Calculated properties

| crystal | symmetry | system | theory | remark | result |
|---|---|---|---|---|---|
| bond-breaking step CH3NCH* → CH3N* + CH* on the Al/Cu-terminated (101) slab of θ-CuAl2 | - | - | rev-vdW-DF2 | this method missed its lab check; a lower path, on which other bonds change too, may exist | E_TS − E_IS, with the adsorbed reactant as initial state 1.63 eV |
| amorphous InGaZnO4 | - | reaction Zn-O + NH3 → Zn-NH2 + H-O of one molecule with one Zn-O bond, at one 1.97 Å bond picked as typical, with the attacked Zn bonded to 5 O, and the leaving O to 1 Ga, 1 Zn and 1 In at angles of 99° and 126° to the bond | rev-vdW-DF2 on r²SCAN+rVV10 geometries | not checked against measurements; a learned potential made the glass; other bonds change too; the search is unsure in glasses with a metal | energy of the pre-reaction complex relative to the gas-phase molecule and the bare glass 1.11 eV |
| diffusion of the pair of substitutional Mg and a vacancy on Si sites along the (011) twin boundary in MnP-type NiSi | - | - | r²SCAN | not checked against measurements | migration activation energy E_a,m parallel to [100] 1.51 eV; migration activation energy E_a,m parallel to [01-1] 1.51 eV; excess migration barrier over bulk for the easiest direction 0.17 eV; migration barrier in the easiest direction minus the bulk's, plus the segregation energy -0.19 eV |
| one added water molecule (whole or as two hydroxyls) in amorphous Ga-Zn oxide (Ga:Zn = 1:2) | - | charge 0, as two hydroxyls, with O bonded to Zn at 1.98 Å, Zn at 2.00 Å, Zn at 2.11 Å, and O bonded to Zn at 1.89 Å, Zn at 1.94 Å, Zn at 2.22 Å | r²SCAN | a learned potential made the glass | highest harmonic LVM wavenumber of the defect in a rigid host 3690 cm^-1; average partial charge of that oxygen from Bader analysis -1.27 e |
| A-type lanthanum oxide | - | F-vacancy pair (F_{O}–V_{O}), charge -3, spin 1, on the O site with 6 La at a mean 2.73 Å and the O site with 4 La at a mean 2.39 Å, about C1 symmetry, nucleus: O with 4 La at 2.36 to 2.45 Å, 5.97 Å from the atom with the most spin | HSE | the ground state is unsure; the sign means little, as η is near 1 | quadrupolar coupling constant χ of oxygen-17 0.38 MHz; EFG asymmetry parameter η 0.99 |
| amorphous In-Ga-Zn oxide (In:Ga:Zn = 1:3:6) | - | O atom (bonded to 2 In and 2 Zn; 2.52 Å from the defect) at an O vacancy holding two H (charge 0; as two H on metals; the missing O was bonded to 1 Ga and 3 Zn; nearest metals Ga at 1.6 Å, Zn at 2.1 Å, Zn at 2.2 Å, Zn at 2.7 Å and Zn at 3.4 Å) | HSE06 on r²SCAN geometries | such values missed their lab check; a learned potential made the glass | nuclear quadrupole coupling constant C_Q of ¹⁷O -1.88 MHz |
| amorphous In-Ga-Zn-O (In:Ga:Zn = 1:1:2) | - | O atom (of a hydroxyl; neighbours Zn at 1.97 Å (which has 4 O), Zn at 2.00 Å (4 O), Zn at 2.38 Å (4 O); H at 0.982 Å; 0.98 Å from the defect) at interstitial H (charge +1; as a hydroxyl; nearest metals Zn at 2.3 Å, Zn at 2.4 Å, Ga at 2.8 Å, Zn at 3.1 Å and Ga at 3.2 Å) | LAK on r²SCAN geometries | such values missed their lab check; a learned potential made the glass | nuclear quadrupole coupling constant C_Q of ¹⁷O 5.42 MHz; EFG asymmetry parameter η 0.75 |
| sublimation Mg2(C8H17N2)4(s) → Mg2(C8H17N2)4(g) (C8H17N2 has SMILES CC[N-]C(C)=NC(C)(C)C) | - | disordered molecular crystal modeled as ordered, space group P21/c, 4 formula units in the primitive cell | r²SCAN+rVV10//rev-vdW-DF2 | the same calculation in rev-vdW-DF2 missed its lab check on differences between like compounds | sublimation energy at 0 K without ZPE 179.9 kJ mol⁻¹; subl. enthalpy (298 K, ΔE_static − 2RT approximation) 175.0 kJ mol⁻¹ |
| ordered Hf0.5Zr0.5O2 | P-1 | Ba replacing Zr (Ba_{Zr}), alloy with an ordered atomic arrangement | r²SCAN with HSE06 band edges + a polaron self-interaction correction | a charge may not be stable | ZPL (e⁻ capture at q = -1) 3.64 eV; relaxation energy for electron capture in charge state -1 1.34 eV; avg. phonon energy (e⁻ capture at q = -1) 67 meV; classical activation energy for non-radiative electron capture by a centre of charge -1 0.99 eV; luminescence band width at 300 K for capture of an electron by the defect with charge -1 0.76 eV |
| cubic carbon | Fd-3m | Al-Mg pair (Al_{C}–Mg_{C}), charge 0, spin 1/2, about Cs symmetry, nucleus: C with 4 C at 1.50 to 1.56 Å, 1.5 Å from the atom with the most spin, mean of 2 alike | r²SCAN on HSE06 geometries | - | ∫(ρ↑ − ρ↓) dV over the atom's Voronoi cell 0.003 electrons |
| amorphous In-Ga-Zn oxide (In:Ga:Zn = 1:4:1) | - | Ga atom (neighbours O at 1.81, 1.85, 1.90 and 2.02 Å; nearest metal Ga at 3.15 Å; 1.64 Å from the defect) at an O vacancy (charge +2; the missing O was bonded to 3 Ga; nearest metals Ga at 1.6 Å, Ga at 2.3 Å, Ga at 3.0 Å, Ga at 3.2 Å and Ga at 3.3 Å) | r²SCAN | such values missed their lab check; a learned potential made the glass; includes a lasting rearrangement of the glass | nuclear quadrupole coupling constant C_Q of ⁷¹Ga 25.3 MHz; EFG asymmetry parameter η 0.19 |
| rutile germanium dioxide | - | Tc replacing Ge (Tc_{Ge}), charge +1, spin 1, about C2h symmetry, nucleus: O with 3 Ge at 1.88 to 1.91 Å, 3.45 Å from the atom with the most spin, mean of 4 alike | DD-PBE0 on HSE06 geometries | the ground state is unsure | Fermi contact hyperfine coupling a_iso of ¹⁷O -3.77 MHz; ¹⁷O anisotropic hfi parameter (A∥ − a)/2 -0.62 MHz; quadrupolar coupling constant χ of oxygen-17 8.10 MHz; ∫(ρ↑ − ρ↓) dV over the atom's Voronoi cell 0.007 electrons |